B2GP-PLYP-D3(BJ)//ωB97X-D3(BJ) run on gas-phase dissociation nPrCOOH → nPr + HOCO, parent molecule: butyric acid (remark: not checked against measurements) finished: D_0 = 3.92 eV
PBE0-D3(BJ)//ωB97X-D3(BJ) run on gas-phase dissociation GeMe2(vinyl) → GeMe(vinyl) + CH3 (remark: not checked against measurements) finished: D_0 = 2.07 eV
B2GP-PLYP-D3(BJ)//ωB97X-D3(BJ) run on bond scission in a free TiF3(NH3) molecule to form TiF3 and NH3 (remark: not checked against measurements) finished: D_0 = 1.04 eV
CCSD(T)//ωB97X-D3(BJ) run on the gas-phase dissociation CH3Br → CH2Br + H (remark: not checked against measurements) finished: D_0 = 4.26 eV
PBE0-D3(BJ)//ωB97X-D3(BJ) run on gas-phase dissociation Zr(vinyl)4 → Zr(vinyl)3 + C2H3 (remark: not checked against measurements) finished: D_0 = 3.10 eV
ωB97M-V//ωB97X-D3(BJ) run on gas-phase dissociation ZnMe(NHtBu) → ZnMe + NHtBu (remark: not checked against measurements) finished: D_0 = 3.38 eV
B2GP-PLYP-D3(BJ)//ωB97X-D3(BJ) run on gas-phase dissociation Sn(allyl)Cl3 → SnCl3 + allyl (remark: not checked against measurements) finished: D_0 = 2.28 eV
ωB97M-V//ωB97X-D3(BJ) run on gas-phase dissociation AlCl(NEtMe) → AlCl + NEtMe (remark: not checked against measurements) finished: D_0 = 1.65 eV